Calculated properties

According to PET-OMAD-S+D3(BJ) (machine-learned potential), ordered Mg0.375Zn0.625O (No. 6) (+2% uniaxial strain along [001], other dimensions held) has a total energy per atom referenced to zero strain of 2.615 meV atom⁻¹ and a uniaxial stress (tension positive) of 3.616 GPa.
According to DFT-r2SCAN, WTeO6 (No. 103) has a mass per unit volume of 6.473 g/cm³, an average distance from each atom to its closest neighbor of 1.862 Å, a lattice constant a of 5.234 Å, a c-axis length of 7.630 Å and a mean bond length between the Te site and its 5 nearest neighbours of 1.891 Å.